First-principles data

We ran PBE0-D3(BJ) on the gas-phase reaction Ni(PMe3)4 → Ni(PMe3)3 + PMe3 (remark: this method missed its lab check) and found that its reaction enthalpy for bond cleavage at 298 K is 148.7 kJ/mol and its entropy of reaction, ΔS$_{rxn}$ (T = 298 K, P = 1 bar) is 231 J/(mol K).

When the gas-phase reaction SbEt2 → SbEt + Et is calculated with CCSD(T)//PBE0-D3(BJ), the reaction enthalpy for bond cleavage at 298 K is 208.9 kJ/mol.

When the gas-phase reaction Ti(NMe2)3 → Ti(NMe2)2 + NMe2 is calculated with PBE0-D3(BJ) (remark: not checked against measurements), the reaction enthalpy for bond cleavage at 298 K is 333.1 kJ/mol and the entropy of reaction, ΔS$_{rxn}$ (T = 298 K, P = 1 bar) is 191 J/(mol K).

When the gas-phase reaction AlCl3(py) → AlCl3 + pyridine (py: pyridine) is calculated with PBE0-D3(BJ) (remark: this method missed its lab check), the reaction enthalpy for bond cleavage at 298 K is 172.4 kJ/mol and the entropy of reaction, ΔS$_{rxn}$ (T = 298 K, P = 1 bar) is 156 J/(mol K).

When the gas-phase reaction Sn(NEtMe)4 → Sn(NEtMe)3 + NEtMe is calculated with PBE0-D3(BJ) (remark: not checked against measurements), the reaction enthalpy for bond cleavage at 298 K is 216.0 kJ/mol and the entropy of reaction, ΔS$_{rxn}$ (T = 298 K, P = 1 bar) is 209 J/(mol K).

We ran PBE0-D3(BJ) on the gas-phase reaction Cu(Me-amd)2 → Cu(Me-amd) + Me-amd (Me-amd: N,N'-dimethylacetamidinato) (remark: not checked against measurements) and found that its reaction enthalpy for bond cleavage at 298 K is 278.9 kJ/mol and its entropy of reaction, ΔS$_{rxn}$ (T = 298 K, P = 1 bar) is 170 J/(mol K).

We ran CCSD(T)//PBE0-D3(BJ) on the gas-phase reaction InCl2(iPr-amd) → InCl2 + iPr-amd (iPr-amd: N,N'-diisopropylacetamidinato) (remark: not checked against measurements) and found that its reaction enthalpy for bond cleavage at 298 K is 362.1 kJ/mol.

When the gas-phase reaction Hf(NMe2)3(hmds) → Hf(NMe2)3 + hmds (hmds: bis(trimethylsilyl)amido) is calculated with r2SCAN-D4//PBE0-D3(BJ) (remark: not checked against measurements), the reaction enthalpy for bond cleavage at 298 K is 453.3 kJ/mol.